When InGaAsP (space group No. 24) is calculated with DFT-r2SCAN (remark: doubtful: it includes the strain energy of another functional's geometry), the energy of mixing from InGaAs2 and InGaP2 in the P-4m2 structure is 3.014 meV/atom.